- N2H4* → 2 NH2* on F-precovered Ir(111) (7.8 F/nm²), 1.03 nm² of surface per periodic cell: harmonic transition-state theory on r²SCAN+rVV10//rev-vdW-DF2 (remark: the same calculation in rev-vdW-DF2 missed its lab check on clean surfaces' barriers; any barrier to entering the layer is left out) log10 of the reactive sticking coefficient at 300 °C, neglecting site blocking by the layer 0.0
- Ru(acac)2(CO)2* → Ru(acac)(CO)2* + acac* on Ru(10-15)/CO (5.9 CO per nm²), 1.69 nm² cell, acac: acetylacetonate: harmonic transition-state theory on optB88-vdW//rev-vdW-DF2 (remark: the same calculation in rev-vdW-DF2 missed its lab check on clean surfaces' barriers; any barrier to entering the layer is left out; DFT didn't follow the whole path; may be too fast, as any rise to the separated fragments isn't counted) log10 of the reactive sticking coefficient at 300 °C, neglecting site blocking by the layer 0.0
- surface step HCl_ads → Cl_ads + H_ads on Mo3Si(110) (Si-terminated) with 8.9 C per nm² preadsorbed, 1.35 nm² of surface per periodic cell: harmonic transition-state theory on optB88-vdW//rev-vdW-DF2 (remark: the same calculation in rev-vdW-DF2 missed its lab check on clean surfaces' barriers; the surface itself rearranges; may include a further rebuilding of the surface; any barrier to entering the layer is left out) log10 of the reactive sticking coefficient at 300 °C, neglecting site blocking by the layer -0.9
- elementary step Cu(dmap)2* → Cu(CH3N(CH3)CH2C(CH3)O)(dmap)* + H* over Al-terminated θ-phase CuAl2(001) carrying 5.5 C2H5 nm⁻², 1.83 nm² cell, dmap: 1-dimethylamino-2-propoxide: harmonic transition-state theory on RPBE//rev-vdW-DF2 (remark: the surface itself rearranges; the layer rearranges into a higher form than its reference, and a lower one may exist; may be too fast, as any rise to the separated fragments isn't counted) log10 of the reactive sticking coefficient at 300 °C, neglecting site blocking by the layer -53.0
- the reaction Rh(C2H4)2(acac)* → Rh(CH3C(O)CHC(CH2)O)(C2H4)2* + H* on Rh(111) precovered with 6.4 CH3 per nm², 1.57 nm² cell, acac: acetylacetonate: harmonic transition-state theory on rev-vdW-DF2 (remark: this method missed its lab check on clean surfaces' barriers; the barrier may be too high, as the path starts above the reactants' lowest state; any barrier to entering the layer is left out; may be too fast, as any rise to the separated fragments isn't counted) log10 of the reactive sticking coefficient at 300 °C, neglecting site blocking by the layer -7.6
- reaction AlH3(N(CH3)3)* → AlH3* + N(CH3)3* on Mo(110) precovered with 2.9 (CH3)3CN per nm², 1.75 nm² of surface per periodic cell: harmonic transition-state theory on r²SCAN+rVV10//rev-vdW-DF2 (remark: the same calculation in rev-vdW-DF2 missed its lab check on clean surfaces' barriers; only an estimate, as no saddle converged; may be too fast, as any rise to the separated fragments isn't counted) log10 of the reactive sticking coefficient at 300 °C, neglecting site blocking by the layer 0.0
- decomposition of surface-bound SiH2I2 to surface-bound SiH2I and I on Si-terminated TaSi2(10-12) bearing an I precoverage of 6.5 per nm², 1.53 nm² of surface per periodic cell: harmonic transition-state theory on optB88-vdW//rev-vdW-DF2 (remark: the same calculation in rev-vdW-DF2 missed its lab check on clean surfaces' barriers; the barrier may be far too high, as the path may not begin at the reactant's lowest pose; the layer rearranges into a higher form than its reference, and a lower one may exist; the search may have missed a lower arrangement of the layer; any barrier to entering the layer is left out) log10 of the reactive sticking coefficient at 300 °C, neglecting site blocking by the layer -21.2